[r2SCAN+rVV10] Cu1 Nb2 S6 [C2/m, monoclinic]: 450 nm reflectance = 33 %, 550 nm reflectance = 39 %, 633 nm reflectance = 36 %, 650 nm reflectance = 35 %
[hybrid DFT (HSE06)] Na3 Pu1 S6 U2 [C2/m, monoclinic]: theoretical smallest direct band-gap energy Eg,dir = 0.46 eV